Simulation summary

At the r2SCAN+rVV10 level, AsBaPd2Sb in I4mm, No. 107 shows a calculated band-gap energy of 0.0 eV.

According to HSE06 hybrid DFT, ScPS4 in C2/m has a calculated band-gap energy of 2.4 eV.

At the rev-vdW-DF2 level, Hg2O in P-1, No. 2 shows a calculated band-gap energy of 0.5 eV.

According to DD-r2SCANH, C4N3Na in R-3c, No. 167 has a calculated band-gap energy of 6.7 eV.